Simulation summary

| crystal | space group | system | functional | remark | electron effective mass [m₀] | measured |
|---|---|---|---|---|---|---|
| orthorhombic HgCdPCl | Pmm2, No. 25 | -1.2% equibiaxial strain in (010) | PBE+D3(BJ) | - | 0.17 | - |
| tetragonal PbCu₂GeS₄ | I4̄, No. 82 | +2.4% equibiaxial strain in (001) | WC | doubtful | 0.40 | - |
| tetragonal NaInTe₂ (sodium indium telluride) | I4/mcm, No. 140 | under an applied pressure of 1 GPa | DFT (PBEsol) | - | 0.20 | - |
| orthorhombic GaB₃N₄ | Imm2, No. 44 | under an applied pressure of 3 GPa | rev-vdW-DF2 | - | 0.45 | - |
| monoclinic Bi₂Cd₃S₂Cl₈ | C2/m, No. 12 | - | LDA (VWN) | - | 0.71 | - |
| MgSr₂Ge₂O₇ melilite | - | uniaxial strain ∥ [001]: +1% | DFT (PBEsol) | - | 0.40 | - |
| CuAu-I Ga₀.₅Al₀.₅As | - | - | LAK | - | 0.17 | - |
| orthorhombic Ba₂TiSnO₆ (barium titanium tin oxide) | Amm2, No. 38 | uniaxial strain ∥ [100]: +2.4% | DFT (PBEsol) | - | 0.36 | - |
| tetragonal ordered Mg₀.₅Zn₀.₅SnO₂ | P4mm, No. 99 | same cell size and shape as CdSn₂ZnO₄ | DFT-LDA | doubtful | 0.36 | - |
| trigonal ordered GaTe₀.₂₅Se₀.₂₅S₀.₅ | P3m1, No. 156 | - | PBE+D3 | - | 0.13 | - |
| monoclinic ordered W₀.₇₅Mo₀.₂₅S₀.₅Se₁.₅ | Pm, No. 6 | uniaxial strain ∥ [010]: +3% | GFN1-xTB (tight binding) | doubtful | 0.90 | - |
| monoclinic ordered Ge₀.₂₅Si₀.₇₅O₂ | P2/m, No. 10 | - | GLLB-SC | - | 0.52 | - |
| rhombohedral Na₃SbSeS₃ | R3m, No. 160 | -1.5% equibiaxial strain in (0001) | mBJ | - | 1.21 | - |
| trigonal Ga₂AlN₃ (gallium aluminum nitride) | P3m1, No. 156 | uniaxial strain ∥ [112̄0]: +1.5% | r²SCAN+D3(BJ) | - | 0.21 | - |
| cubic lead dichloride | Fm3̄m, No. 225 | - | DFT (PBE) | - | 0.48 | - |
| GaTe | - | sheet, +2% biaxial strain in its plane | r²SCAN+rVV10 | doubtful | 0.28 | - |
| tetragonal Hf₅SiN₈ | I4̄, No. 82 | - | DFT-LDA | doubtful | 1.35 | - |
| orthorhombic HInO₂ | Pmn2₁, No. 31 | under biaxial strain of -3.6% in the (001) plane, other dimensions fixed | r²SCAN+D4 | - | 0.28 | - |
| Sn2SiGe3N8 | Cm | - | DFT (PBEsol) | - | 0.18 | - |
| rhombohedral Mg₂LaTaO₆ (magnesium lanthanum tantalum oxide) | R3̄, No. 148 | +2% equibiaxial strain in (0001) | MS2 | - | 0.86 | - |
| orthorhombic perovskite barium titanium oxide | - | +1.2% equibiaxial strain in (001) | DFT-LDA | - | 0.75 | BaTiO3 (P4mm): electron mass = 6.5 m_e (n-type) |
| cubic ordered MgTe₀.₇₅Se₀.₂₅ | P4̄3m, No. 215 | - | DFT (PBEsol) | - | 0.19 | - |
| Ga6PN5 | P31m | - | r2SCAN meta-GGA | - | 0.17 | - |
| trigonal Al₃P₂As | P3m1, No. 156 | - | MS2 | - | 0.33 | - |
| cubic AgRb₂SbCl₆ | Fm3̄m, No. 225 | -2.4% equibiaxial strain in (111) | DFT-LDA | - | 0.35 | - |
| monoclinic ordered PbS₀.₅Te₀.₅ | C2/m, No. 12 | uniaxial strain ∥ [001]: +3% | DFT (PBEsol) | doubtful: the gap is so narrow that the bands may be inverted | 0.12 | - |
| ScPbAsI2 | P-6m2 | - | r²SCAN+rVV10 | - | 0.99 | - |
| orthorhombic ordered Mg₀.₅Cd₀.₅Se₀.₂₅Te₀.₇₅ | Fmm2, No. 42 | - | DFT (PBEsol) | - | 0.12 | - |
| tetragonal Sr₂ScNbO₆ (strontium scandium niobium oxide) | I4/m, No. 87 | +3% strain along the [100] axis, no transverse cell relaxation | DFT (PBEsol) | doubtful: the result may have an error that comes from the set-up or the analysis | 0.76 | - |
| rhombohedral ordered ScGa₀.₅Al₀.₅O₃ | R3, No. 146 | - | r2SCAN meta-GGA | doubtful | 0.82 | - |
| arsenolite (diarsenic trioxide) | - | - | r²SCAN+D3(BJ) | - | 1.31 | - |
| monoclinic SnPbSSe | Pm, No. 6 | -2% equibiaxial strain in (001) | rev-vdW-DF2 | - | 0.24 | - |